Calculated properties

When Bi impurity at the Sigma 3 (111) symmetric tilt boundary about [1-10] in bcc Mo (lowest-energy site, one solute atom per 0.69 nm²) is calculated with r2SCAN, the r_min(Bi–Mo) measured from the solute is 2.87 Å, the atoms-in-molecules (AIM) charge of the Bi solute atom is -0.31 e and the Voronoi atomic volume of segregated Bi is 19.6 Å3.